Computed values

H₂O₂(ads) → 2 OH(ads) on Mo(110) with 10.7 preadsorbed O atoms per nm², surface cell area 1.12 nm² by RPBE//rev-vdW-DF2 (remark: an adsorbed state may be short-lived; the layer has a lower arrangement that the search missed; no saddle, as the path falls straight to the products) => energy of the proposed path's top above the adsorbed reactant 0.11 eV
decomposition of Ni(CO)₄* to Ni(CO)₃* + CO* on Cl-covered Ni/Si-terminated NiSi(111) at 5.2 Cl/nm², surface cell area 1.16 nm² by RPBE//rev-vdW-DF2 (remark: an adsorbed state may be short-lived; the barrier may be far too high, as the path may not begin at the reactant's lowest pose; the layer rearranges into a higher form than its reference, and a lower one may exist; the search may have missed a lower arrangement of the layer; the barrier may be far too high, as the top wasn't joined to the reactant; no saddle, as the path falls straight to the products; the reactant is unbound in this method, so this means little) => energy of the proposed path's top above the adsorbed reactant 2.02 eV